- monoclinic ZrO$_2$ [P2$_1$/c], nearest-neighbor Ta$_\text{Zr}$–Sr$_\text{Zr}$ pair, charge 0, spin 1/2, about C1 symmetry, nucleus: Zr with 7 O at 2.03 to 2.47 Å, 2.04 Å from the atom with the most spin: HSE (remark: this charge is never the stable one; the isotropic part lacks core polarization) ⁹¹Zr dipolar hyperfine term T (A∥ = a$_{iso}$ + 2T) 0.79 MHz